Calculated properties

r2SCAN meta-GGA run on Ca₂Cu₃Zn₄ (Fmmm, #69) finished: unscreened free-carrier plasma energy ħω_p = 5.29 eV, lowest principal unscreened plasma frequency = 5.10 eV, lowest plasmon energy = 11.57 eV, plasmonic figure of merit −ε′/ε″ at 633 nm = 0.83, solar energy absorption of an opaque layer = 25 %, luminous transmittance T_lum for a 10 nm thin film = 25 %